Q: What does r2SCAN give for a (110)-oriented Ca3Ga4Si2 surface (C2/m, No. 12) (t_film = 7.8 Å)?
A: The density of states N(E) averaged over approximately E_F ± 0.2 eV is 0.474 states/eV per atom.

Task: estimate the LDA result for the (100) surface of RhPd3 (I4/mmm) (5.8 Å film) (remark: doubtful: the average over energy may be far from the value at the Fermi level itself, and can even change the other way).
Answer: density of states N(E) averaged over approximately E_F ± 0.2 eV 2.095 states/eV per atom